* LaCu$_{4}$Si$_{2}$ (space group Cmmm), (150) facet: r2SCAN γ$_{surf}$ 1.31 J m-2
* orthorhombic SrPbO$_{3}$, (010) facet: PBEsol (remark: may be polar) γ$_{surf}$ 0.92 J m-2
* Ba3NbO6 (space group P1), (01-1) surface: r2SCAN γ$_{surf}$ 0.53 J m-2
* KPbBi (space group Imm2), (001) facet: RPBE γ$_{surf}$ 0.13 J m-2
* MoB-type WB, (001) facet: PBEsol γ$_{surf}$ 3.04 J m-2
* HfMnFe$_{4}$ (space group F-43m), (311) facet: r2SCAN γ$_{surf}$ 2.28 J m-2
* SrMg$_{2}$Bi$_{2}$ (space group P-3m1), (10-12) facet: r2SCAN γ$_{surf}$ 0.56 J m-2
* Mn$_{8}$FeNi$_{9}$Al$_{18}$ (space group C2/m), (10-1) facet: r2SCAN γ$_{surf}$ 1.93 J m-2
* CoSn$_{15}$Te$_{16}$ (space group P1), (01-1) facet: r2SCAN+rVV10 γ$_{surf}$ 0.42 J m-2
* Hf$_{5}$ZrN$_{5}$ (space group C2/m), (201) facet: r2SCAN γ$_{surf}$ 2.04 J m-2
* Ac$_{2}$BiO$_{2}$ (space group I4/mmm), (105) facet: r2SCAN γ$_{surf}$ 0.82 J m-2
* InGaAlSb3 (space group Imm2), (116) surface: r2SCAN+rVV10 γ$_{surf}$ 0.65 J m-2